Simulation summary

P63/mmc TlInS2(0001) on Fm-3m CaF2(111) by r2SCAN+rVV10 -> interface separation energy 0.189 J m⁻², closest atomic contact across the interface 3.28 Å, potential step due to the interface dipole 0.185 eV
Ga$_{2}$InN$_{3}$ in Cm by HSE06 with spin-orbit coupling where it matters, at 300 K -> HSE06 electron DOS mass 0.16 m₀
monolayer GaTe on TiC(100) by r2SCAN+rVV10 -> work per unit area to rigidly separate the interface 0.353 J m⁻², interfacial spacing 3.40 Å, contact work function 4.68 eV, E$_{vac}$(with sheet) − E$_{vac}$(without sheet) -0.239 eV
Cd(0001) on ZnF2(100) (rutile structure) by r2SCAN+rVV10 (remark: this method failed a lab check: a work of adhesion's change between two substrates) -> work of interfacial separation per unit area 0.350 J m⁻², work of adhesion (lesser of the work of separation and twice the metal surface energy) 0.347 J m⁻², contact angle θ 104 degrees
orthorhombic RuAs$_{2}$ (010)/rhombohedral LiTaO$_{3}$ (11$\bar{2}$0) stack by r2SCAN+rVV10 -> interface separation energy 1.15 J m⁻², closest atomic contact across the interface 2.03 Å, potential step due to the interface dipole 0.0145 eV
L12 VRh$_{3}$ (100) contact on orthorhombic Bi$_{2}$TeO$_{6}$ (010) by r2SCAN+rVV10 with HSE06 band edges (remark: this method failed a lab check: a barrier's change between two metals on one substrate) -> Schottky barrier height for electrons 0.265 eV, Schottky barrier height for holes 2.70 eV
bcc Na (110)/cubic RbI (100) stack, lattice match 3 by r2SCAN+rVV10 (remark: this method failed a lab check: work of separation) -> interface separation energy 0.148 J m⁻²
rhombohedral LaAlO$_{3}$ (10$\bar{1}$4)/tetragonal CdZnTe$_{2}$ (100) [zincblende (110)] stack by r2SCAN+rVV10 -> interface separation energy 0.721 J m⁻², closest atomic contact across the interface 1.95 Å, potential step due to the interface dipole -0.926 eV